According to r2SCAN0, La4Zn3O9 (space group Pnma) (remark: without LO-TO splitting) has a top optical phonon of 698 cm-1. At the r²SCAN level, tetragonal Ga2GeTe (space group No. 122) (remark: without LO-TO splitting) shows a top optical phonon of 292 cm-1. At the r2SCAN+U level, triclinic Cu4Mg2V6O21 (space group No. 1) (remark: without LO-TO splitting) shows a top optical phonon of 996 cm-1. At the r2SCANh level, RaSrTi2O6 (space group P4/mmm) (remark: without LO-TO splitting) shows a top optical phonon of 724 cm-1.